- Ca2Y4Pt5Au (I4/mmm, no. 139): PET-MAD-S 1.6 (machine-learned potential) isotropic aggregate VS 1.819 km s⁻¹, ΘD (elastic) 217.0 K
- Cu2In2TeS3 (C2, no. 5): PET-OMAD-S (machine-learned potential) isotropic aggregate VS 2.048 km s⁻¹, ΘD (elastic) 241.9 K
- CdInGaSe2Te2 (C2): PBEsol isotropic aggregate VS 1.679 km s⁻¹, ΘD (elastic) 178.8 K
- Ba5MgS6 (C2/m, no. 12): PBEsol isotropic aggregate VS 2.368 km s⁻¹, ΘD (elastic) 254.8 K